First-principles data

[r2SCAN] AlTe (P-6m2): total magnetic moment per atom = 0.00 μ_B/atom
[HSE06] Ti3HfBa4O12 (I4mm): total magnetic moment per atom = 0.00 μ_B/atom